Calculated properties

Compound	Symmetry	Functional	Sc quadrupolar coupling magnitude [MHz]	Highest Sc NQR frequency [MHz]
LaSc₂Ga₄	Immm, orthorhombic	r²SCAN	8.87	1.90